crystal & space group & system & method & remark & formation energy per atom [eV atom⁻¹] & experiment \\
\hline
AlTaW$_{2}$ & Fm$\bar{3}$m & - & DFT (PBEsol) & - & 0.14 & - \\
Ti2SiGe & Pmmm & - & DFT (LDA) & - & -0.55 & - \\
Co$_{3}$Cu$_{5}$ & P4/mmm & - & DFT (LDA) & doubtful: it includes the strain energy of another functional's geometry & 0.15 & - \\
PbRb$_{2}$Sb$_{2}$ & Ibam & - & BEEF-vdW & - & -0.27 & - \\
F$_{8}$SrY$_{2}$ & P4/mmm & - & hybrid DFT (HSE06) & - & -4.24 & - \\
INSr$_{2}$ & R$\bar{3}$m & - & PET-OMat-S (machine-learned potential) & - & -1.17 & - \\
GeMg$_{2}$Rh$_{4}$Zr & P4/mmm & - & SOGGA & - & -0.70 & - \\
Mg3Pt3Zn2 & Immm & - & SevenNet-0 (machine-learned potential) & - & -0.67 & - \\
Hg$_{3}$S$_{2}$Te & Cc & Cc atomic arrangement & DFT (PBEsol) & doubtful: it relaxed to a cell whose proportions differ from the given one's by over 8% & -0.15 & - \\
Ag$_{2}$Pd$_{5}$Te & I4mm & - & DFT (PBEsol) & - & -0.14 & - \\
TlCaSbCl6 & P312 & - & DFT (r2SCAN) & - & -1.61 & - \\
F$_{6}$OsRb & R$\bar{3}$m & - & AM05 & doubtful: it includes the strain energy of another functional's geometry & -2.13 & - \\
Li$_{5}$PS & P4/mmm & - & MACE-MPA-0 (machine-learned potential) & - & -0.93 & - \\
AgInMgNi & P$\bar{4}$2m & - & SCAN+rVV10 & doubtful: it includes the strain energy of another functional's geometry & -0.16 & - \\
BaSi$_{4}$Y & P6/mmm & - & DFT (r2SCAN) & - & -0.48 & - \\
BaCaHP & P6$_{3}$mc & - & DFT (r2SCAN) & - & -1.05 & - \\
Al$_{6}$N$_{5}$Sb & R3 & - & hybrid DFT (HSE06) & - & -0.91 & - \\
Au$_{2}$BiCs$_{4}$P & Amm2 & - & hybrid DFT (HSE06) & - & -0.48 & - \\
HfPRh & Pnma & - & r2SCAN+SOC & doubtful: it includes the strain energy of another functional's geometry & -1.32 & - \\
CaCs$_{2}$Mn$_{2}$Te$_{4}$ & C2/m & - & DFT (PBEsol) & not the ground state & -0.75 & - \\
Hf$_{2}$S$_{5}$TaTe & P3m1 & - & rVV10 & - & -1.31 & - \\
ordered BaAl$_{0.5}$Ga$_{0.5}$SnH & P3m1 & - & MACE-MPA-0 (machine-learned potential) & - & -0.52 & - \\
FrRb$_{2}$TaTe$_{4}$ & P$\bar{4}$2m & P222-type order, 67% pairs of dissimilar atoms & DFT (PBEsol) & - & -0.70 & - \\
Na$_{2}$O & R$\bar{3}$m & - & DFT (r2SCAN) & - & -1.26 & Na2O (α, cubic): formation enthalpy -418 kJ/mol, or -1.44 eV/atom (298 K) \\
Hg$_{3}$SSe$_{2}$ & P3m1 & - & PET-OMAD-S (machine-learned potential) & - & -0.19 & - \\
Au$_{2}$HfRh$_{6}$ & Immm & - & SOGGA & - & -0.22 & - \\
ordered Mg$_{0.5}$Zn$_{0.5}$ZrPt$_{2}$ & R$\bar{3}$m & - & MS-PBEl & doubtful: it includes the strain energy of another functional's geometry & -0.93 & - \\
MgErNi4 & F-43m & - & PET-OMat-S (machine-learned potential) & - & -0.42 & - \\
Pb$_{5}$SSe$_{4}$SnTe & Cm & - & DFT (PBEsol) & - & -0.48 & - \\
Ta4AuC2P & P-6m2 & - & PET-MAD-S 1.6 (machine-learned potential) & - & -0.68 & - \\
H$_{6}$MoNi & R$\bar{3}$m & - & DFT (r2SCAN) & - & 0.37 & - \\
Rh5Co & P4/mmm & - & MACE-MPA-0 (machine-learned potential) & - & 0.03 & - \\